compound, symmetry, functional, result
Cr3Zr2Si5, P1, r²SCAN, magnetic moment 0.00 μB/atom
Cs4PtAu2, I-42d, r²SCAN, volume 42.0 Å³/atom
TiW4SiB2, I4/mcm, r²SCAN, magnetic moment 0.00 μB/atom
MoAgSi2, Pmmn, r²SCAN, volume 15.3 Å³/atom
Na2CN2 (sodium cyanamide), C2/m, r²SCAN, shear modulus 24 GPa; Young's modulus 62 GPa
V3(PO4)2 (vanadium(II) phosphate), C2/m, r²SCAN+U, density 4.25 g/cm³; energy above competing phases 21 meV/atom
Ga2Co3, I4/mmm, r²SCAN+rVV10, "highest vibration at Γ, without the longitudinal shift 258 cm⁻¹"
RuSr2O5, Pnma, HSE, calculated band gap 1.54 eV